Computed values

- IrN2 in P21/c, Sr substituting for Ir, 1 in 12: DFT-HSE06 theoretical gap between filled and empty levels 0.000 eV
- HfZrS2Se2 in C2/m, sheet, 1 layer: r2SCAN+D3(BJ) ionization potential 6.23 eV
- Sb2Si3S9 in P63/m: LAK (remark: doubtful: it includes the strain energy of another functional's geometry) formation energy -0.54 eV per atom
- orthorhombic Hf3Zr2Mn(100) slab in Cmmm, 7.3-Å-thick slab: DFT-PBEsol work function 4.24 eV
- In5AlAs4Sb2 in P3m1, neutral In vacancy (site 2 of 5), 36-atom cell, from the pure elements: r2SCAN+D4 (remark: doubtful: it includes the strain energy of another functional's geometry) formation energy 3.76 eV
- Ba5Ta4O15 in P-3m1, Sn substituting for Ta (3-fold site), 1 in 4: DFT-r2SCAN substitution energy 7.55 eV
- hexagonal NbIr3(0001) slab in P63/mmc, 8.9-Å-thick slab: rev-vdW-DF2 work function 5.66 eV
- Bi3SbS6, (110) slab, thickness ≈ 8 Å, indices referred to the ordered cell: mTASK electron affinity 3.85 eV